Calculated properties

r2SCAN+rVV10 predicts that ordered Ga0.5Al0.5Sb in R3m has an average Ga Bader charge of 0.39 e, an average Al Bader charge of 1.81 e and an average Sb Bader charge of -1.10 e.
r²SCAN gives Mg3Ni8In in R3m a magnetization of 0.17 T and a Fermi-level spin polarization of -36 %.
r²SCAN gives PtCu4Ga in P-3m1 a V/N of 12.7 A^3/atom.
r²SCAN gives LaFeGa in C2/m a per-atom electron population of the occupied Ga(4s) states of 1.2, a gallium 4s band centre (filled states only, Fermi level at zero) of -6.45 eV, a per-atom electron population of the occupied Ga(4p) states of 2.3 and a gallium 4p band centre (filled states only, Fermi level at zero) of -2.06 eV.
r²SCAN gives Ba6SrCa2 in Fmmm a magnetization of 0.010 T and a Fermi-level spin polarization of 3 %.
r²SCAN gives Zr6C2N in P42/mnm a density of electronic states at ε_F of 0.65 per eV per atom.
r²SCAN predicts that SrCaAgSn in F-43m has a NN Ca–Ag separation of 3.35 angstrom, a NN Sr–Ag separation of 3.35 angstrom and a NN Sr–Sn separation of 3.35 angstrom.
r²SCAN gives YTa2Fe9 in R-3m a m(Y) of -0.28 μ_B and a m(Ta) of -0.69 μ_B.
r²SCAN predicts that β-MoB in Cmcm has an average Mo Bader charge of 0.75 e and an average B Bader charge of -0.75 e.
r²SCAN predicts that Hf4C2SbAs in P-6m2 has a per-atom electron population of the occupied Hf(5d) states of 3.0, a per-atom electron population of the occupied C(2p) states of 3.4, a carbon 2p band centre (filled states only, Fermi level at zero) of -3.59 eV, a per-atom electron population of the occupied Sb(5s) states of 1.5, an antimony 5s band centre (filled states only, Fermi level at zero) of -10.11 eV and a per-atom electron population of the occupied Sb(5p) states of 3.5.
HSE predicts that Tl2Cu3AcF12 in R-3m has a theoretical band gap of 0.00 eV.
r²SCAN predicts that Ta2MnRh9 in P4/mmm has a Ta-5d N(E_F) per eV per Ta atom of 0.36, a Mn-3d N(E_F) per eV per Mn atom of 0.49 and a Rh-4d N(E_F) per eV per Rh atom of 0.69.
r²SCAN predicts that ZrCo2Cu in P4/mmm has a logarithmic derivative of the magnetic moment with respect to volume of 2.71 and a bulk modulus of elasticity of 169 GPa.
r²SCAN predicts that Ca4MgAg3 in P4/mmm has an average Ca Bader charge of 1.30 e, an average Mg Bader charge of -0.57 e and an average Ag Bader charge of -1.54 e.
r²SCAN gives Mg2ZnSb2 in P3m1 a C11 of 92.3 GPa, a C12 of 37.0 GPa, a C13 of 23.8 GPa, a C33 of 86.7 GPa, a C44 of 12.7 GPa and a C14 of -4.5 GPa.
r²SCAN predicts that YInSn2 in P4/mmm has an ε_2 at 3 eV excluding the intraband (Drude) term of 12 and an ε_2 at 5 eV excluding the intraband (Drude) term of 6.3.
r²SCAN gives RuBiAsO in P4/nmm a per-atom electron population of the occupied Ru(4d) states of 7.5, a ruthenium 4d band centre (filled states only, Fermi level at zero) of -2.28 eV, a per-atom electron population of the occupied Bi(6s) states of 1.8, a bismuth 6s band centre (filled states only, Fermi level at zero) of -10.65 eV, a per-atom electron population of the occupied Bi(6p) states of 1.6 and a bismuth 6p band centre (filled states only, Fermi level at zero) of -5.21 eV.
r2SCAN+rVV10 gives ordered Ta0.5Nb0.5S2 in Pm a tantalum electric field gradient (V_zz) of -18.1 ×10²¹ V/m², an EFG asymmetry parameter η at the Ta site of 0.03, a magnitude of the Ta quadrupole coupling constant of 1387 MHz, a maximum tantalum nuclear quadrupole resonance (NQR) frequency of 297 MHz, a niobium electric field gradient (V_zz) of -7.46 ×10²¹ V/m² and an EFG asymmetry parameter η at the Nb site of 0.17.
r²SCAN gives V5Fe6Sn in Immm a tin electric field gradient (V_zz) of -2.27 ×10²¹ V/m² and an EFG asymmetry parameter η at the Sn site of 0.00.
r²SCAN predicts that the 193Ir Mössbauer spectrum of Ti5NiIr4 in P4/mmm has a site-averaged isomer shift δ_IS (rel. to Ir metal) of 1.32 mm/s.
r2SCAN with spin–orbit coupling predicts that C2H10AlN in P21/c has a r2SCAN+SOC band gap of 5.54 eV.
GW (G0W0@r2SCAN) predicts that Sn3F8 in P21/c has a theoretical direct band gap of 6.38 eV, a Z factor at the valence band edge of 0.81, a QP weight at the CBM of 0.84, a theoretical band gap including spin-orbit coupling of 6.18 eV and a theoretical direct band gap with SOC of 6.37 eV.
r²SCAN gives HfZr2NiCu2In3 in Amm2 a copper electric field gradient (V_zz) of -3.08 ×10²¹ V/m², an EFG asymmetry parameter η at the Cu site of 0.22, a magnitude of the Cu quadrupole coupling constant of 16.4 MHz and a maximum copper nuclear quadrupole resonance (NQR) frequency of 8.25 MHz.
r2SCAN+rVV10 predicts that Ba3InAs3 in Pnma has a per-atom electron population of the occupied Ba(5p) states of 6.0, a normalized first moment of the occupied Ba 5p projected density of states about the VBM of -13.16 eV, a per-atom electron population of the occupied In(5s) states of 1.1, a normalized first moment of the occupied In 5s projected density of states about the VBM of -5.75 eV, a per-atom electron population of the occupied In(5p) states of 2.0 and a per-atom electron population of the occupied As(4s) states of 1.7.
r²SCAN predicts that TmOsB2 in Pnma has a ρλ figure of merit along the worst transport axis of 35.3 ×10⁻¹⁶ Ω m².
r²SCAN gives Ni3Si in P63/mmc a plasma frequency of 4.35 eV, a r.m.s. Fermi speed of 3.99 ×10⁵ m/s, a ρ_0λ product of 11.2 ×10⁻¹⁶ Ω m², a lowest plasma frequency ω_p of 3.45 eV, a maximum Drude plasma frequency of 5.73 eV and a best-axis ρλ of 6.29 ×10⁻¹⁶ Ω m².
r2SCAN+rVV10 predicts that Tm(OH)2Cl in Pnma has a m_e*[010] of 0.77 m_e, an electron effective mass along a of 1.0 m_e and an electron effective mass along c of 1.4 m_e.
r2SCAN+rVV10 gives C16H10AuN6NaS6 in P21/c a NN Na–N separation of 2.43 angstrom.
r2SCAN+rVV10 gives PbMg3Cl8 in R-3m a m_e* (DOS) of 1.5 m_e, a conduction-band effective DOS at 300 K of 4.8e+19 cm^-3, an E_CB2 − E_CB1 of 0.54 eV, a hole effective mass of 1.7 m_e, an effective hole mass for density of states calculations of 7.4 m_e and a N_V (300 K) of 5.1e+20 cm^-3.
r²SCAN gives LaPd2In2 in P21/m a real part ε_1 of the complex permittivity for 633 nm light of -7.0 and an imaginary part of the dielectric function at 633 nm of 14.
r²SCAN gives SrMnRuP2 in I-4m2 a phosphorus electric field gradient (V_zz) of -1.98 ×10²¹ V/m² and an EFG asymmetry parameter η at the P site of 0.02.
r²SCAN predicts that La2FeNiSi4 in Amm2 has a ρλ figure of merit along the worst transport axis of 32.2 ×10⁻¹⁶ Ω m².